First-principles data

## MoOCl4 adsorbed on Si-terminated Mo3Si(110) precovered with 14.8 O per nm², 1.35 nm² cell
rev-vdW-DF2 results
remark: the surface itself rearranges; an adsorbed state may be short-lived; only a state on top of the layer, and a chemisorbed one may have been missed; it may split as it lands; the layer has a lower arrangement that the search missed
d_max(Mo-Cl) within the adsorbate: 2.32 Å
molybdenum–oxygen bond length in the adsorbate: 1.67 Å